Relaxed structures from a DFT study of Al(CH3)Cl2 adsorbed on Al-terminated D023-ZrAl3(110)

They can include metastable forms and reference structures, such as a clean host or a free molecule. Learned potentials proposed many of the starting structures, and made any amorphous part.

A slab (Al67CCl2H3Zr18), relaxed in rev-vdW-DF2 with the first 48 atoms held:
91
Lattice="12.1265 0 0 -0.2084 12.1247 0 0 0 25" pbc="T T F"
Al 6.063 0 6
Al 0.993 1.01 6
Al 8.05 2.021 6
Al 2.979 3.031 6
Al 10.036 4.042 6
Al 4.966 5.052 6
Al -0.104 6.062 6
Al 6.952 7.073 6
Al 1.882 8.083 6
Al 8.938 9.094 6
Al 3.869 10.104 6
Al 10.925 11.114 6
Al 3.529 0.505 7.417
Zr 10.662 1.439 7.417
Zr 5.437 2.602 7.417
Al 0.444 3.537 7.417
Al 7.502 4.546 7.417
Zr 2.508 5.481 7.417
Zr 9.41 6.644 7.417
Al 4.416 7.579 7.417
Al 11.474 8.588 7.417
Zr 6.481 9.523 7.417
Zr 1.256 10.685 7.417
Al 8.389 11.62 7.417
Al 6.063 0 8.834
Al 0.993 1.01 8.834
Al 8.05 2.021 8.834
Al 2.979 3.031 8.834
Al 10.036 4.042 8.834
Al 4.966 5.052 8.834
Al -0.104 6.062 8.834
Al 6.952 7.073 8.834
Al 1.882 8.083 8.834
Al 8.938 9.094 8.834
Al 3.869 10.104 8.834
Al 10.925 11.114 8.834
Zr 3.451 0.581 10.25
Al 10.584 1.516 10.25
Al 5.515 2.525 10.25
Zr 0.522 3.46 10.25
Zr 7.423 4.623 10.25
Al 2.43 5.558 10.25
Al 9.488 6.567 10.25
Zr 4.495 7.502 10.25
Zr 11.396 8.665 10.25
Al 6.403 9.599 10.25
Al 1.334 10.608 10.25
Zr 8.467 11.543 10.25
Al 6.066 0.003 11.582
Al 8.049 2.018 11.585
Al 10.043 4.037 11.585
Al -0.102 6.068 11.562
Al 1.878 8.079 11.618
Al 3.866 10.103 11.57
Al 1.004 1.017 11.714
Al 2.967 3.021 11.707
Al 4.973 5.07 11.714
Al 6.952 7.074 11.691
Al 8.959 9.112 11.722
Al 10.914 11.095 11.723
Zr 10.647 1.436 13.045
Zr 9.424 6.63 13.047
Zr 6.477 9.543 13.039
Zr 1.272 10.672 13.045
Zr 5.434 2.606 13.055
Zr 2.485 5.482 13.083
Al 3.475 0.552 13.382
Al 0.497 3.445 13.369
Al 4.475 7.517 13.384
Al 11.448 8.623 13.423
Al 8.457 11.555 13.423
Al 7.415 4.628 13.455
Al 6.068 0.015 14.235
Al 8.042 2.025 14.239
Al 10.022 4.026 14.234
Al 11.995 6.017 14.193
Al 3.881 10.129 14.211
Al 1.914 8.118 14.379
Al 1.003 1.003 14.524
Al 2.983 2.982 14.493
Al 6.967 7.114 14.474
Al 8.962 9.104 14.54
Al 10.928 11.086 14.542
Al 4.943 5.024 14.644
Al 2.384 5.584 16.008
Cl 2.073 7.835 16.712
Cl 4.626 5.404 16.924
H 0.276 4.705 17.235
H 1.61 3.546 17.412
C 1.364 4.62 17.393
H 1.593 5.037 18.387

A slab (Al67CCl2H3Zr18), relaxed in rev-vdW-DF2 with the first 48 atoms held:
91
Lattice="12.1265 0 0 -0.2084 12.1247 0 0 0 25" pbc="T T F"
Al 6.063 0 6
Al 0.993 1.01 6
Al 8.05 2.021 6
Al 2.979 3.031 6
Al 10.036 4.042 6
Al 4.966 5.052 6
Al -0.104 6.062 6
Al 6.952 7.073 6
Al 1.882 8.083 6
Al 8.938 9.094 6
Al 3.869 10.104 6
Al 10.925 11.114 6
Al 3.529 0.505 7.417
Zr 10.662 1.439 7.417
Zr 5.437 2.602 7.417
Al 0.444 3.537 7.417
Al 7.502 4.546 7.417
Zr 2.508 5.481 7.417
Zr 9.41 6.644 7.417
Al 4.416 7.579 7.417
Al 11.474 8.588 7.417
Zr 6.481 9.523 7.417
Zr 1.256 10.685 7.417
Al 8.389 11.62 7.417
Al 6.063 0 8.834
Al 0.993 1.01 8.834
Al 8.05 2.021 8.834
Al 2.979 3.031 8.834
Al 10.036 4.042 8.834
Al 4.966 5.052 8.834
Al -0.104 6.062 8.834
Al 6.952 7.073 8.834
Al 1.882 8.083 8.834
Al 8.938 9.094 8.834
Al 3.869 10.104 8.834
Al 10.925 11.114 8.834
Zr 3.451 0.581 10.25
Al 10.584 1.516 10.25
Al 5.515 2.525 10.25
Zr 0.522 3.46 10.25
Zr 7.423 4.623 10.25
Al 2.43 5.558 10.25
Al 9.488 6.567 10.25
Zr 4.495 7.502 10.25
Zr 11.396 8.665 10.25
Al 6.403 9.599 10.25
Al 1.334 10.608 10.25
Zr 8.467 11.543 10.25
Al 6.066 0.002 11.586
Al 8.047 2.018 11.586
Al 10.042 4.042 11.589
Al -0.098 6.067 11.572
Al 1.877 8.078 11.57
Al 3.869 10.098 11.589
Al 0.989 1.003 11.681
Al 2.965 3.022 11.709
Al 4.975 5.066 11.708
Al 6.96 7.077 11.682
Al 8.959 9.114 11.723
Al 10.905 11.094 11.723
Zr 10.638 1.445 13.039
Zr 9.436 6.633 13.044
Zr 6.475 9.546 13.039
Zr 1.267 10.659 13.044
Zr 5.434 2.605 13.057
Zr 2.51 5.481 13.105
Al 3.454 0.565 13.417
Al 0.523 3.442 13.373
Al 7.441 4.619 13.415
Al 4.515 7.501 13.377
Al 11.424 8.637 13.433
Al 8.445 11.565 13.408
Al 6.056 0.015 14.241
Al 8.035 2.028 14.241
Al 10.037 4.033 14.24
Al 12.011 6.033 14.21
Al 1.91 8.095 14.208
Al 3.877 10.104 14.239
Al 0.951 0.97 14.453
Al 6.993 7.115 14.453
Al 8.955 9.115 14.541
Al 10.904 11.097 14.542
Al 3.01 2.993 14.602
Al 5.008 5.02 14.601
Al 2.549 5.452 16.043
Cl 2.438 3.183 16.868
Cl 4.819 5.576 16.87
H 0.484 6.261 17.374
C 1.572 6.433 17.442
H 1.738 7.521 17.36
H 1.903 6.116 18.443

A slab (Al67CCl2H3Zr18), relaxed in rev-vdW-DF2 with the first 48 atoms held:
91
Lattice="12.1265 0 0 -0.2084 12.1247 0 0 0 25" pbc="T T F"
Al 6.063 0 6
Al 0.993 1.01 6
Al 8.05 2.021 6
Al 2.979 3.031 6
Al 10.036 4.042 6
Al 4.966 5.052 6
Al -0.104 6.062 6
Al 6.952 7.073 6
Al 1.882 8.083 6
Al 8.938 9.094 6
Al 3.869 10.104 6
Al 10.925 11.114 6
Al 3.529 0.505 7.417
Zr 10.662 1.439 7.417
Zr 5.437 2.602 7.417
Al 0.444 3.537 7.417
Al 7.502 4.546 7.417
Zr 2.508 5.481 7.417
Zr 9.41 6.644 7.417
Al 4.416 7.579 7.417
Al 11.474 8.588 7.417
Zr 6.481 9.523 7.417
Zr 1.256 10.685 7.417
Al 8.389 11.62 7.417
Al 6.063 0 8.834
Al 0.993 1.01 8.834
Al 8.05 2.021 8.834
Al 2.979 3.031 8.834
Al 10.036 4.042 8.834
Al 4.966 5.052 8.834
Al -0.104 6.062 8.834
Al 6.952 7.073 8.834
Al 1.882 8.083 8.834
Al 8.938 9.094 8.834
Al 3.869 10.104 8.834
Al 10.925 11.114 8.834
Zr 3.451 0.581 10.25
Al 10.584 1.516 10.25
Al 5.515 2.525 10.25
Zr 0.522 3.46 10.25
Zr 7.423 4.623 10.25
Al 2.43 5.558 10.25
Al 9.488 6.567 10.25
Zr 4.495 7.502 10.25
Zr 11.396 8.665 10.25
Al 6.403 9.599 10.25
Al 1.334 10.608 10.25
Zr 8.467 11.543 10.25
Al 6.064 0.002 11.595
Al 8.049 2.024 11.561
Al 10.039 4.047 11.583
Al 12.018 6.06 11.584
Al 1.887 8.082 11.573
Al 3.867 10.106 11.6
Al 1.017 1.022 11.726
Al 2.968 3.011 11.725
Al 4.977 5.063 11.715
Al 6.939 7.063 11.706
Al 8.953 9.11 11.711
Al 10.926 11.11 11.706
Zr 10.664 1.459 13.041
Zr 5.454 2.597 13.048
Zr 2.491 5.477 13.041
Zr 6.469 9.544 13.041
Zr 9.396 6.66 13.068
Zr 1.272 10.664 13.061
Al 4.456 7.518 13.338
Al 0.515 3.468 13.428
Al 7.432 4.62 13.4
Al 8.461 11.569 13.364
Al 3.512 0.516 13.455
Al 11.385 8.67 13.468
Al 8.075 2.07 14.187
Al 10.042 4.064 14.234
Al 12.012 6.06 14.236
Al 1.851 8.055 14.214
Al 6.117 0.074 14.328
Al 3.849 10.019 14.348
Al 1.021 1.013 14.547
Al 2.984 3.007 14.544
Al 4.963 5.071 14.53
Al 6.927 7.068 14.505
Al 10.929 11.141 14.509
Al 8.897 9.077 14.646
Al 6.405 10.096 15.82
H 5.747 0.668 16.598
C 6.328 12.022 16.648
H 7.512 0.399 16.724
Cl 4.411 9.463 16.764
Cl 8.22 9.388 17.046
H 6.131 11.539 17.626

A slab (Al67CCl2H3Zr18), relaxed in rev-vdW-DF2 with the first 48 atoms held:
91
Lattice="12.1265 0 0 -0.2084 12.1247 0 0 0 25" pbc="T T F"
Al 6.063 0 6
Al 0.993 1.01 6
Al 8.05 2.021 6
Al 2.979 3.031 6
Al 10.036 4.042 6
Al 4.966 5.052 6
Al -0.104 6.062 6
Al 6.952 7.073 6
Al 1.882 8.083 6
Al 8.938 9.094 6
Al 3.869 10.104 6
Al 10.925 11.114 6
Al 3.529 0.505 7.417
Zr 10.662 1.439 7.417
Zr 5.437 2.602 7.417
Al 0.444 3.537 7.417
Al 7.502 4.546 7.417
Zr 2.508 5.481 7.417
Zr 9.41 6.644 7.417
Al 4.416 7.579 7.417
Al 11.474 8.588 7.417
Zr 6.481 9.523 7.417
Zr 1.256 10.685 7.417
Al 8.389 11.62 7.417
Al 6.063 0 8.834
Al 0.993 1.01 8.834
Al 8.05 2.021 8.834
Al 2.979 3.031 8.834
Al 10.036 4.042 8.834
Al 4.966 5.052 8.834
Al -0.104 6.062 8.834
Al 6.952 7.073 8.834
Al 1.882 8.083 8.834
Al 8.938 9.094 8.834
Al 3.869 10.104 8.834
Al 10.925 11.114 8.834
Zr 3.451 0.581 10.25
Al 10.584 1.516 10.25
Al 5.515 2.525 10.25
Zr 0.522 3.46 10.25
Zr 7.423 4.623 10.25
Al 2.43 5.558 10.25
Al 9.488 6.567 10.25
Zr 4.495 7.502 10.25
Zr 11.396 8.665 10.25
Al 6.403 9.599 10.25
Al 1.334 10.608 10.25
Zr 8.467 11.543 10.25
Al 8.048 2.024 11.563
Al 10.036 4.043 11.607
Al -0.105 6.062 11.607
Al 1.879 8.084 11.563
Al 3.87 10.107 11.583
Al 5.852 12.123 11.583
Al 1.003 1.029 11.721
Al 2.961 3.021 11.721
Al 4.978 5.065 11.717
Al 6.948 7.054 11.714
Al 8.957 9.098 11.714
Al 10.912 11.102 11.717
Zr 10.642 1.443 13.044
Zr 5.434 2.59 13.044
Zr 2.505 5.501 13.044
Zr 1.269 10.688 13.044
Zr 9.433 6.622 13.087
Zr 6.489 9.514 13.055
Al 3.453 0.579 13.436
Al 0.454 3.527 13.435
Al 7.451 4.576 13.36
Al 4.488 7.513 13.4
Al 11.444 8.638 13.359
Al 8.456 11.55 13.4
Al 8.025 1.974 14.199
Al 1.928 8.108 14.2
Al 3.879 10.114 14.234
Al 5.845 12.113 14.234
Al 9.979 3.988 14.363
Al -0.051 6.119 14.361
Al 0.98 1.042 14.54
Al 2.948 3.044 14.54
Al 4.98 5.054 14.539
Al 6.943 7.066 14.528
Al 8.946 9.104 14.527
Al 10.923 11.1 14.539
Al 9.62 6.441 16.038
Cl 9.558 4.151 16.679
Cl 11.907 6.532 16.68
H 7.667 7.127 17.62
C 8.757 7.294 17.598
H 8.921 8.384 17.623
H 9.178 6.872 18.526

A slab (Al67CCl2H3Zr18), relaxed in rev-vdW-DF2 with the first 48 atoms held:
91
Lattice="12.1265 0 0 -0.2084 12.1247 0 0 0 25" pbc="T T F"
Al 6.063 0 6
Al 0.993 1.01 6
Al 8.05 2.021 6
Al 2.979 3.031 6
Al 10.036 4.042 6
Al 4.966 5.052 6
Al -0.104 6.062 6
Al 6.952 7.073 6
Al 1.882 8.083 6
Al 8.938 9.094 6
Al 3.869 10.104 6
Al 10.925 11.114 6
Al 3.529 0.505 7.417
Zr 10.662 1.439 7.417
Zr 5.437 2.602 7.417
Al 0.444 3.537 7.417
Al 7.502 4.546 7.417
Zr 2.508 5.481 7.417
Zr 9.41 6.644 7.417
Al 4.416 7.579 7.417
Al 11.474 8.588 7.417
Zr 6.481 9.523 7.417
Zr 1.256 10.685 7.417
Al 8.389 11.62 7.417
Al 6.063 0 8.834
Al 0.993 1.01 8.834
Al 8.05 2.021 8.834
Al 2.979 3.031 8.834
Al 10.036 4.042 8.834
Al 4.966 5.052 8.834
Al -0.104 6.062 8.834
Al 6.952 7.073 8.834
Al 1.882 8.083 8.834
Al 8.938 9.094 8.834
Al 3.869 10.104 8.834
Al 10.925 11.114 8.834
Zr 3.451 0.581 10.25
Al 10.584 1.516 10.25
Al 5.515 2.525 10.25
Zr 0.522 3.46 10.25
Zr 7.423 4.623 10.25
Al 2.43 5.558 10.25
Al 9.488 6.567 10.25
Zr 4.495 7.502 10.25
Zr 11.396 8.665 10.25
Al 6.403 9.599 10.25
Al 1.334 10.608 10.25
Zr 8.467 11.543 10.25
Al 6.068 0 11.602
Al 8.048 2.016 11.56
Al 10.033 4.044 11.588
Al -0.098 6.065 11.588
Al 1.879 8.078 11.586
Al 3.87 10.104 11.582
Al 0.984 1.005 11.681
Al 2.965 3.017 11.712
Al 4.976 5.067 11.708
Al 6.951 7.077 11.697
Al 8.952 9.117 11.725
Al 10.903 11.095 11.723
Zr 10.636 1.452 13.043
Zr 5.443 2.596 13.046
Zr 9.434 6.644 13.039
Zr 1.26 10.66 13.037
Zr 2.52 5.473 13.081
Zr 6.464 9.547 13.055
Al 3.456 0.565 13.355
Al 0.495 3.471 13.416
Al 7.43 4.641 13.352
Al 11.412 8.65 13.413
Al 8.418 11.587 13.437
Al 4.493 7.511 13.452
Al 8.048 2.072 14.195
Al 10.028 4.056 14.239
Al -0.095 6.062 14.244
Al 1.887 8.071 14.24
Al 3.86 10.095 14.227
Al 6.036 -0.001 14.34
Al 0.959 0.973 14.44
Al 6.984 7.098 14.482
Al 8.949 9.119 14.543
Al 10.902 11.101 14.541
Al 2.925 3.039 14.621
Al 4.99 5.054 14.593
Al 5.118 2.46 15.856
C 3.155 2.46 16.776
Cl 5.889 0.619 16.895
H 2.784 1.43 16.883
H 2.301 3.152 16.891
Cl 5.763 4.374 16.939
H 3.749 2.694 17.681
